Simulation summary

Y₃Pd₄Sn₄ (Immm) / r²SCAN / reflectance (450 nm) 41 % / reflectance (550 nm) 49 % / reflectance (633 nm) 52 % / reflectance (650 nm) 53 %
ZrRhZn₂ (Pmmn) / r²SCAN / reflectance (450 nm) 51 % / reflectance (550 nm) 54 % / reflectance (633 nm) 55 % / reflectance (650 nm) 56 %